compound & space group & system & functional & remark & result \\
\hline
CoNiB2 & Pmc21 & - & r2SCAN+rVV10 & - & electronic DOS in a window of about ±0.4 eV centered on the Fermi energy 0.474 states/eV per atom; CoB–NiB mixing energy (Pnma endmembers as reference) 14.44 meV/atom \\
Ca2Ga2O5 & Ima2 & Cu at the Ca position, 1/8 substitution & r²SCAN & - & a-axis length 14.40 Å; b-axis length 5.542 Å; unit cell dimension c 5.371 Å; average distance from the dopant site to its 7 nearest neighbors 2.322 Å; atomic volume change ΔΩ/Ω_0 -1.387 % \\
IrCo2Ni & I-4m2 & neutral Ni monovacancy, 32-atom supercell & r²SCAN & - & average nearest-neighbor outward relaxation at the defect site -0.021 Å; largest displacement magnitude among host-lattice atoms 0.024 Å \\
Zr2TiSnTe8 & P2/m & sheet, 2 layers & rVV10 & - & work function Φ 5.29 eV \\
CrIr3 & Pm-3m & Al at the Cr position, 1/8 substitution & HSEsol & - & electronic DOS in a window of about ±0.4 eV centered on the Fermi energy 0.513 states/eV per atom; spin polarization near the Fermi level 34.18 %; net magnetic moment of the simulation cell (spin only) 9.345 μB; maximum spin magnetic moment on a single atom 2.887 μB \\
FrAlGe & P4/nmm & - & PET-MAD-S 1.6 (machine-learned potential) & doubtful: it relaxed to a cell whose proportions differ from the given one's by over 8% & stiffness matrix element C11 46.90 GPa; stiffness matrix element C12 0.48 GPa; stiffness matrix element C13 2.91 GPa; stiffness matrix element C33 15.62 GPa; stiffness matrix element C44 -1.70 GPa \\
ordered Sr0.25Ca0.75Zn2 & P3m1 & neutral interstitial H atom, 36-atom supercell & SG4 & - & electronic DOS in a window of about ±0.4 eV centered on the Fermi energy 0.451 states/eV per atom \\
TaNb4C5 & R-3m & neutral C vacancy (site 1 of 3), 40-atom cell, from the pure elements & r²SCAN & - & ΔE_f 0.50 eV \\
Mg2Zn5O7 & Cm & neutral O monovacancy (site 4 of 7), 28-atom supercell & HISS & - & calculated maximum bandgap in the neighbourhood of the Fermi energy 3.256 eV; calculated energy separation between the highest filled and lowest empty states 3.256 eV \\
Cr2Pd9Sb & P4/mmm & neutral Sb antisite on the Pd site (site 1 of 4), 24-atom supercell & HSE & doubtful & net magnetic moment of the simulation cell (spin only) 15.14 μB \\
TiIr6Rh & Fm-3m & - & HSE & - & electronic DOS in a window of about ±0.4 eV centered on the Fermi energy 0.611 states/eV per atom \\
In6GaBi & P4/mmm & Si substituting for In (next to 4 Ga and 8 In), 1 in 24 & LDA & doubtful: it includes the strain energy of another functional's geometry & substitution energy E_sub 0.82 eV \\
TaRh2Al & I4/mmm & - & SevenNet-l3i5 (machine-learned potential) & - & mean atomic volume 15.0 Å³/atom \\
LuCd & - & film, in (110) orientation,, ca. 13 Å thick & r²SCAN & - & work function Φ 3.91 eV \\
Ti3Nb2 & I4/mmm & - & HSE & - & electronic DOS in a window of about ±0.4 eV centered on the Fermi energy 1.204 states/eV per atom \\
CeFe2P2(100) & I4/mmm & 3.8 Å thin film & r²SCAN & doubtful & electronic DOS in a window of about ±0.2 eV centered on the Fermi energy 0.574 states/eV per atom \\
Hf6Al2N & Fm-3m & neutral N monovacancy, 36-atom host supercell, chemical potentials taken from the elemental phases & r2SCAN-L & doubtful: it includes the strain energy of another functional's geometry & ΔE_f 3.36 eV \\
Sn6S2SeTe3 & C2/m & Br at the Te position (site 2 of 2), 1/9 substitution & r²SCAN & doubtful: the cells may differ in a second way, such as a distortion that only some of them made, so their differences needn't come from the stated change & substitution energy E_sub -0.31 eV \\
Ta2MoGe2Si4 & C2 & neutral Si monovacancy (next to 3 Mo, 5 Si and 2 Ta), 27-atom host supercell, chemical potentials taken from the elemental phases & r²SCAN & - & ΔE_f 1.69 eV \\
Ti2Ga & I4/mmm & neutral Ga monovacancy, 27-atom supercell & r2SCAN+SOC & - & electronic DOS in a window of about ±0.4 eV centered on the Fermi energy 0.642 states/eV per atom \\
MgSnSi2O7 & C2 & Ga at the Si position, 1/6 substitution & GGA-PBEsol & - & substitution energy E_sub 5.41 eV \\
RbSnCl2I(110) & P2_1/m & 9.2 Å thin film & HSE12 & doubtful: it includes the strain energy of another functional's geometry & surface formation energy 0.06 J/m^2 \\
ordered InAs0.4Sb0.6 & Cm & - & r²SCAN & - & a-axis length 7.807 Å; b-axis length 22.54 Å; unit cell dimension c 4.514 Å \\
IrRhZnAl & F-43m & (110) surface, 6.3 Å film & optB88-vdW & - & work function Φ 5.05 eV \\